crystal  system  theory  remark  minimum Hf–Cl bond length [Å]  maximum Hf–Cl bond length [Å]  shortest Hf(adsorbate)–O(surface) bond length [Å]  d_max(Hf–O_surf) [Å]  vertical offset Δz from the highest non-H atom of the pre-adsorption surface [Å]
amorphous Al2O3 with 7.2 OH groups/nm²  Hf atom (bonded to 4 Cl, and to 3 O of the surface) of intact adsorbed HfCl4, coverage 0.90 per nm²  r2SCAN+rVV10  one small patch, and a learned potential made the glass; the surface is metastable, as it has a lower form; a bond of the surface opens  2.37  2.59  2.19  2.35  0.2